First-principles data

According to PBE0-D3(BJ)/SMD//B3LYP-D4, the aqueous cleavage of the V-O bond of VO(OH)2-OVO(OH)2 (a cluster model of V2O5) by H3PO4 (3 further explicit waters, etchant at 1 mol/L, a path on which the metal first binds the new group) (remark: this method missed its lab check; includes the metal's uptake of water; the metal may hold too few waters; forms with a further bridge, which can be much lower, were left out) has a relative free energy of the bond-intact second intermediate bearing a new non-aqua ligand on the metal (25 °C, sum of isolated reactants set to zero) of 32.4 kJ mol⁻¹.